Computed values

ωB97M-V/SMD//B3LYP-D4 with no outer waters predicts that aqueous [Fe(CN)4(H2O)2]²⁻ (octahedral, singlet, ligand bound by 4 C; ligand, in any protonation state: cyanide) (remark: a species may have a lower form) has a lowest Wiberg bond order from Fe to the ligand's C of 0.49, a highest Wiberg bond order from Fe to the ligand's C of 0.63, a lowest Fe–OH2 Wiberg bond index of 0.16 and a maximum iron–water bond order (Wiberg) of 0.17.